bare W(110) slab, O atom (bonded to C, and to W of the surface; one of 2 alike) of intact adsorbed tricarbonyl(1,3-cyclohexadiene)ruthenium, coverage 0.88 per nm² by PBEsol ΔSCF on r²SCAN+rVV10 geometries (remark: its lab check passed, but had no case like this; partly dissociated, with a bond stretched by over 18%) -> O 1s core-level binding energy relative to EF (calibrated against one experimental peak) 530.95 eV
sublimation 1/2 Y2(C2H12B2N)6(s) → YB6C6H36N3(g) (C2H12B2N has SMILES [BH3-][N+]([BH3-])(C)C), molecular crystal, space group Pna21, 4 formula units per primitive cell by r²SCAN-D4//rev-vdW-DF2 (remark: the same calculation in rev-vdW-DF2 missed its lab check on differences between like compounds) -> electronic sublimation energy (no vibrational corrections) 101.3 kJ/mol, molar enthalpy of sublimation at T = 298 K, taken as the electronic sublimation energy minus 2RT 96.3 kJ/mol
monoclinic gallium oxide, Sn substituting for Ga adjacent to Zn substituting for Ga, charge +1, spin 1/2, on the Ga site with 4 O at a mean 1.84 Å and the Ga site with 6 O at a mean 2.00 Å, about Cs symmetry, nucleus: Zn with 4 O at 1.87 to 2.02 Å, part of the defect, 2.02 Å from the atom with the most spin by HSE06 hybrid DFT -> ⁶⁷Zn electric quadrupole coupling e²qQ/h 28.4 MHz, EFG asymmetry (Vxx − Vyy)/Vzz 0.76, N↑ − N↓ in the atom's Voronoi cell 0.016 electrons, Ns↑ − Ns↓ in the atom's PAW sphere -0.005 electrons, spin-up minus spin-down p occupation in the atom's PAW sphere -0.004 electrons, d-projected spin magnetization within the atom's PAW sphere 0.025 electrons
C2H5 on acac-precovered Rh(111) (1.9 acac/nm²), 1.57 nm² cell, acac: acetylacetonate by rev-vdW-DF2 -> closest C(ads)–Rh(surf) contact 2.10 Å, max. C-H bond length (adsorbate) 1.11 Å, d(C–C) in the adsorbate 1.52 Å
gas-phase ion-pair formation e⁻ + V(iPr)Cl3 → V(iPr)Cl2⁺ + Cl⁻ + e⁻ by CCSD(T)//ωB97X-D3(BJ) (remark: not checked against measurements; some of this molecule's thresholds have a large triples correction) -> thermochemical threshold Eth(0 K) 7.87 eV
Nb2O5 in non-crystalline form, reaction Nb-O + HF → Nb-F + H-O of one molecule with one Nb-O bond, at one 1.9 Å bond picked as typical, with the attacked Nb bonded to 6 O, and the leaving O to 3 Nb at angles of 106° and 131° to the bond by r²SCAN+rVV10 (remark: not checked against measurements; a learned potential made the glass; other bonds change too; the search is unsure in glasses with a metal) -> reactant complex energy with respect to the isolated molecule and the empty glass -0.50 eV
amorphous indium gallium zinc oxide with an atomic ratio of In:Ga:Zn = 2:1:3, Zn atom (bonded to 4 O; 3.32 Å from the defect) at interstitial H (charge +1; as a hydroxyl; nearest metals Zn at 2.3 Å, Ga at 2.5 Å, Ga at 2.6 Å, In at 2.6 Å and In at 2.9 Å) by HSE06 on r²SCAN geometries (remark: such values missed their lab check; a learned potential made the glass; the sign means little, as η is near 1) -> C_Q(⁶⁷Zn) 20.3 MHz
Sr-doped monoclinic Hf0.25Zr0.75O2 (P21/c) with Sr on 6.25% of cation sites and charge-compensating vacancies on 3.12% of O sites, stress-free, one quasi-random Zr23Hf7Sr2O62 cell by HSE06 hybrid DFT (remark: not checked against measurements) -> tr(ε∞)/3 4.35
amorphous In-Zn oxide (In:Zn = 5:1), H atom (of a hydroxyl; nearest O at 0.979 and 2.71 Å; its O has In at 2.18 Å (which has 4 O), In at 2.32 Å (6 O), In at 2.32 Å (6 O)) at interstitial H (charge -1; as a hydroxyl; nearest metals In at 2.4 Å, In at 2.7 Å, In at 2.8 Å, In at 2.8 Å and Zn at 3.2 Å) by r2SCAN meta-GGA (remark: such values missed their lab check, which had only other elements; a learned potential made the glass; it may ionize in a larger cell; metals trap two of the electrons, and in HSE06 such forms are almost never as stable as charge +1; includes a lasting rearrangement of the glass) -> C_Q (e²qQ/h) of ²H 0.264 MHz, electric-field-gradient (EFG) asymmetry η 0.02
amorphous indium gallium zinc oxide with an atomic ratio of In:Ga:Zn = 1:3:6, Zn atom (bonded to 4 O and 1 H; to 4 O without the defect; 1.75 Å from the defect) at an O vacancy with one H 4.2 Å away (charge -1; as H on metal; the missing O was bonded to 1 Ga and 3 Zn; the metals nearest to the vacant site are Zn at 1.4 Å, Zn at 1.4 Å, Zn at 1.6 Å, Zn at 3.4 Å and Zn at 3.4 Å) by r2SCAN meta-GGA (remark: such values missed their lab check; a learned potential made the glass; metals trap two of the electrons, and in HSE06 such forms are almost never as stable as charge +1) -> C_Q(⁶⁷Zn) 9.2 MHz, electric-field-gradient (EFG) asymmetry η 0.64
entrance-channel complex of the gas-phase protolysis reaction Co(acac)2 + (CH3)2NNH2 = Co(CH3N(CH3)NH)(acac) + Hacac, quartet; Hacac: acetylacetone (enol), acac: acetylacetonate by r²SCAN-D4//ωB97X-D3(BJ) (remark: not checked against measurements) -> H − H(separated reactants) at 298 K -55.8 kJ/mol
amorphous indium gallium zinc oxide with an atomic ratio of In:Ga:Zn = 3:1:1, In atom (bonded to 5 O; 3.92 Å from the defect) at an O vacancy holding two H (charge 0; as two H on metals; the missing O was bonded to 3 In and 1 Zn; nearest metals In at 2.1 Å, In at 2.1 Å, Zn at 2.3 Å, In at 2.5 Å and Zn at 2.9 Å) by r2SCAN meta-GGA (remark: not checked against measurements; a learned potential made the glass; with the core hole its sign may differ) -> initial-state In 1s core-level binding energy shift relative to the In average in the defect-free film 0.49 eV, initial-state In 1s core-level shift (CLS) from the same atom's binding energy in the pristine structure 0.27 eV
amorphous indium gallium zinc oxide with an atomic ratio of In:Ga:Zn = 1:1:4, O atom (bonded to 1 In, 1 Ga and 1 Zn; 2.81 Å from the defect) at an O vacancy holding one H (charge +1; as H on metal; the missing O was bonded to 1 In and 3 Zn; nearest metals Zn at 1.8 Å, Zn at 1.8 Å, Zn at 2.0 Å, In at 2.4 Å and Ga at 3.6 Å) by LAK on r²SCAN geometries (remark: such values missed their lab check; a learned potential made the glass) -> ¹⁷O quadrupolar coupling constant C_Q 4.55 MHz
perovskite SrTiO3 with 6 Ca for Sr and 6 Hf for Ti in 8 formula units, one quasi-random cell, stress-free, space group P1, pseudocubic axes a ≤ b ≤ c, single domain at 0 K and fixed strain by DFT (PBEsol) (remark: the same calculation in r2SCAN+rVV10 missed its lab check; the perovskite cell's tilts and polarity may come from its cation order; the cell is polar, so this may be a frozen ferroelectric's response; omits the quantum motion that keeps real SrTiO3 non-polar) -> average total (electronic + ionic) dielectric constant 41.7, static dielectric tensor component εaa 56.3, static permittivity in the b direction 40.4, c-axis static dielectric constant 28.3
Ni_1 on clean GaAs(110) by rev-vdW-DF2 (remark: the same calculation in r2SCAN+rVV10 missed its lab check on metal adatoms; the adatom is metastable, as it's lower once it enters or rearranges the surface; the program warned about an electronic state) -> Ead, free-atom reference (negative for exothermic adsorption) -2.936 eV
rutile germanium dioxide (space group P4_2/mnm, No. 136), As substituting for Ge adjacent to Si substituting for Ge, charge 0, spin 1/2, about C2v symmetry, nucleus: O with 3 Ge at 1.88 to 1.90 Å, 4.34 Å from the atom with the most spin, mean of 2 alike by PBEsol on HSE06 geometries (remark: this charge is never the stable one) -> a_iso(¹⁷O) -24.2 MHz, A_dip(¹⁷O) (A∥ = A_iso + 2A_dip) -1.26 MHz, quadrupolar coupling constant χ of oxygen-17 7.82 MHz, N↑ − N↓ in the atom's Voronoi cell 0.010 electrons
BN (space group F-43m), vanadium (V, which isn't a vacancy) on B's site, charge -1, spin 3/2, about C3v symmetry, nucleus: B with 4 N at 1.50 to 1.58 Å, 2.64 Å from the atom with the most spin, mean of 3 alike by PBEsol on HSE06 geometries -> a_iso(¹¹B) 4.30 MHz, A_dip(¹¹B) (A∥ = A_iso + 2A_dip) 1.02 MHz, e²qQ/h for ¹¹B -0.48 MHz, N↑ − N↓ in the atom's Voronoi cell 0.031 electrons
baddeleyite-type hafnium oxide, Hg substituting for Hf, charge -3, spin 1/2, about C1 symmetry, nucleus: Hf with 7 O at 2.06 to 2.21 Å, 3.89 Å from the atom with the most spin by HSE06 hybrid DFT (remark: this charge is never the stable one) -> N↑ − N↓ in the atom's Voronoi cell 0.011 electrons, d-projected spin magnetization within the atom's PAW sphere 0.010 electrons
gas-phase formation of ZrHF3 and GeH3F from ZrF4 and GeH4 via ligand exchange by collision-limit rate theory on PBE0-D3(BJ)//ωB97X-D3(BJ) (remark: not checked against measurements; no saddle was found, and the real rate may be far lower) -> upper-bound log₁₀[k∞(100 °C)/(cm³ molec⁻¹ s⁻¹)] -31.7, upper-bound log₁₀[k∞(200 °C)/(cm³ molec⁻¹ s⁻¹)] -26.7, upper-bound log₁₀[k∞(300 °C)/(cm³ molec⁻¹ s⁻¹)] -23.4, upper-bound log₁₀[k∞(400 °C)/(cm³ molec⁻¹ s⁻¹)] -21.1
amorphous In-Ga oxide (In:Ga = 3:1), In atom (bonded to 5 O; to 6 O without the defect; 2.56 Å from the defect) at an O vacancy (charge +2; the missing O was bonded to 3 In and 1 Ga; nearest metals In at 1.9 Å, In at 2.2 Å, Ga at 2.4 Å, In at 2.6 Å and In at 3.3 Å) by r2SCAN meta-GGA (remark: such values missed their lab check, which had only other elements; a learned potential made the glass; the sign means little, as η is near 1) -> ¹¹⁵In NQCC (C_Q) 169 MHz, electric-field-gradient (EFG) asymmetry η 0.99
AuAl2 (purple plague) (space group Fm-3m, No. 225), Cr diffusion by exchange with a vacancy, on Al's site, paired with a vacancy of Al by r2SCAN meta-GGA -> QTAIM charge of Cr in the ground-state configuration 0.62 e, μ(Cr) in the lowest-energy state 3.37 Bohr magnetons, ground-state relaxation volume -3.8 Å^3, minimum Cr-Al distance in the ground state 2.66 Å, minimum Cr-Au distance in the ground state 2.85 Å
p(2×2)-O on Ir(111) at a quarter monolayer in fcc hollows, band of the bend of CH bonded to two C and Ru (mixed with the skeletal bend at CH bonded to two C and Ru; the 6th highest in wavenumber of 6 such; 5 modes per cell) at the reacting site after the step RuCp2 → Ru(C5H5)* + C5H5*, 1.0 nm² cell by r²SCAN+rVV10 (remark: such values missed their lab check in r2SCAN+rVV10; the product may have lower forms) -> intensity-weighted mean harmonic frequency 817 cm-1, vibrational wavenumber in the harmonic approximation with hydrogen exchanged for deuterium 665 cm-1
H interstitial close to the Si(001)/HfSiO4 interface, 6.8 Å into the amorphous HfSiO4 from interface 1, the upper (001) face of Si against HfSiO4, bonded to 1 O at charge +1, bonded to 1 Hf at charge -1, Fermi level at the VBM of Si, against H2 molecules by r2SCAN meta-GGA (remark: one site in one model; not checked against measurements) -> E_form(q = +1) 0.03 eV, E_form(q = -1) 1.24 eV
alpha-Al2O3 (space group R-3c), Hf on Al's site next to a vacancy of Al, charge -1, spin 1/2, about C1 symmetry, nucleus: Al with 6 O at 1.84 to 1.99 Å, 1.99 Å from the atom with the most spin by HSE06 hybrid DFT (remark: the isotropic part lacks core polarization) -> a_iso(²⁷Al) -12.0 MHz, ²⁷Al anisotropic hyperfine constant b (A∥ = a + 2b) 0.98 MHz
adsorbate-free Pt(111) surface, ordered monolayer of the carboxylic acid C7H5F9O2 (R-COOH → RCOO* + ½ H2, R = 1H,1H,2H,2H-perfluorohexyl), 2.5 molecules per nm², 1 per cell by r²SCAN+rVV10 on rev-vdW-DF2 geometries (remark: this kind of calculation missed its lab check; such changes were mostly too negative) -> Φ_coated − Φ_uncoated -0.15 eV
bulk AlAs (F-43m) in which 3.12% of the aluminum sites are occupied by germanium (impurity density 6.8×10²⁰ cm⁻³), periodic array of neutral dopants, at the undoped r2SCAN lattice, no spin-orbit coupling by TASK on r²SCAN geometries (remark: not checked against measurements) -> Ge-projected weight of the conduction-band edge 4.6 %, energy of the minority-spin conduction band edge relative to the majority-spin edge 0.034 eV
Ag self-diffusion in bulk fcc Ag by RPBE (remark: the same calculation in r2SCAN missed its lab check) -> overall diffusion activation energy (migration plus any defect formation) 1.18 eV
reaction Mo(PhEt)2(g) + 32 H2O(g) → Mo(s) + 16 CO2(g) + 42 H2(g), PhEt: ethylbenzene by rev-vdW-DF2 (remark: this method missed its lab check, putting depositions too far uphill) -> ΔEel for the reaction 15.38 eV, ΔrG at 200 °C, pi = 1 bar for every gas -4.85 eV, ΔrG at 300 °C, pi = 1 bar for every gas -7.52 eV, ΔrG at 400 °C, pi = 1 bar for every gas -10.31 eV
interstitial H in amorphous In-Ga-Sn-O with an In:Ga:Sn atomic ratio of 4:1:1, mean over samples by HISS (remark: a learned potential made the glass; not checked against measurements) -> Ec − E(+1/-1) between the ground-state sites of the two charge states (q = -1: hydride only) -0.97 eV
bilayer of a-HfO2 on top of a-InGaZn4O7, Zn atom (bonded to 1 H at 1.84 Å and 4 O at 2.01 to 2.18 Å; bonded to the added H; 0.2 Å into the amorphous InGaZn4O7 from the interface) at an O vacancy with added 2 H (charge +2; 1.4 Å into the amorphous InGaZn4O7 from the interface) in a stack by r²SCAN ΔSCF on HSE06 geometries (remark: atoms' shifts narrowly missed their lab check; one small model of the interface; includes a wider rearrangement of the stack; atoms move off their sites) -> ΔBE(Zn 2p) vs. the interior mean of defect-free amorphous InGaZn4O7 0.05 eV
amorphous indium gallium zinc oxide with an atomic ratio of In:Ga:Zn = 4:1:1, O atom (bonded to 2 In and 1 Ga; 3.76 Å from the defect) at an O vacancy holding two H (charge 0; as two H on metals; the missing O was bonded to 3 In and 1 Zn; nearest metals In at 2.2 Å, Zn at 2.2 Å, In at 2.3 Å, In at 2.5 Å and Ga at 3.2 Å) by HSE06 on r²SCAN geometries (remark: such values missed their lab check; a learned potential made the glass) -> ¹⁷O quadrupolar coupling constant C_Q 5.53 MHz
SiH3N(CH3)2 adsorbed on Si-terminated C54-TiSi2(111) precovered with 3.9 (Cp) per nm², 1.82 nm² cell by rev-vdW-DF2 (remark: the layer has a lower arrangement that the search missed; a rough estimate, and no saddle; the path's top lies elsewhere) -> E_pen through the adlayer (relative to the gas phase) 1.40 eV